DFT results

Ni3SbSn2 (P6/mmm, No. 191) by SevenNet-l3i5 (machine-learned potential) (remark: without LO-TO splitting) -> highest zone-center phonon 206 cm-1
Bi2O2Se (Immm, No. 71) by TPSSh -> calculated smallest direct gap 1.808 eV
MnRuRhGe (F-43m, No. 216) by r2SCAN (remark: without LO-TO splitting) -> highest zone-center phonon 254 cm-1
PbHfSe3 (P-1) by PET-MAD-S 1.6 (machine-learned potential) -> shear modulus (Hill average) 13.48 GPa, Young's modulus (Hill average) 34.16 GPa, Poisson's ratio (Hill average) 0.267, longitudinal speed of sound in a polycrystal 2.425 km/s, transverse speed of sound in a polycrystal 1.368 km/s, elastic Debye temperature 148.0 K
LaAgAl6 (P4/mmm, No. 123) by r2SCAN -> resistivity at 300 K 26.4 μΩ cm
Cd3GeI8 (R-3m), +1% biaxial strain in the (0001) plane by r²SCAN+rVV10 -> strain normal to the (0001) plane -0.746 %
Sr6CuN (C2/m, No. 12) by PBEsol (remark: without LO-TO splitting) -> highest zone-center phonon 252 cm-1
SrAgGa3 (I4mm, No. 107) by HSE06 -> calculated band gap 0.00 eV